DFT results

monoclinic Al7 Nb2 Ni2 Ta1 (No. 8), [010] axis strained uniaxially by +1.5% by optB86b-vdW -> theoretical E_g 0.00 eV
SrCaNb2O6 (Pmn21) by hybrid DFT (HSE06) -> theoretical E_g 0.00 eV
orthorhombic Mg8 Se1 Te7 (No. 25), [010] axis strained uniaxially by +3% by mTASK -> theoretical E_g 4.64 eV
tetragonal Sr3 Zn1 (No. 123), +2% isotropic strain within the (001) plane by hybrid DFT (HSE06) -> theoretical E_g 0.00 eV
rhombohedral Ba4 O12 Ru1 Sn2 Ti1 (No. 166) by BEEF-vdW -> theoretical E_g 0.45 eV
trigonal C4 Nb6 Ta1 W1 (No. 156), biaxially strained by +1% in the (0001) plane, cell otherwise fixed by hybrid DFT (HSE06) -> theoretical E_g 0.00 eV
monoclinic Al1 Cd1 Sc1 Se2 Te2 (No. 5) by evGW@r²SCAN -> theoretical E_g 2.80 eV
orthorhombic N3 Nb1 Sr3 (No. 63), cell parameters taken from Ca₃NbN₃ by SCAN0 -> theoretical E_g 2.33 eV
tetragonal Gd1 Mn1 Si1 (No. 129) by DFT (r2SCAN) -> theoretical E_g 0.00 eV
CaCrBr6 (R-3) by DFT (PBEsol) -> theoretical E_g 0.00 eV
Ba2SrCaS4 (P2/m) by DFT (r2SCAN) -> theoretical E_g 2.56 eV
orthorhombic BaSiO₃ by r²SCAN+D4 -> theoretical E_g 5.36 eV
tetragonal Ba3 Lu2 O6 (No. 139) by WC -> theoretical E_g 2.37 eV
rhombohedral B3 Ba1 Li1 N6 Sr3 (No. 166) by DD-r²SCANH -> theoretical E_g 4.23 eV
tetragonal Al8 Cu2 Ni3 Rh3 (No. 123) by WC -> theoretical E_g 0.00 eV
trigonal As1 Ca1 Mg2 Sb1 (No. 156) by r²SCANh -> theoretical E_g 1.79 eV